Computed values

1. interphase boundary between Ag and Fe: r²SCAN specific interface energy σ_int 0.935 J m-2, work of separation W_sep 2.50 J m-2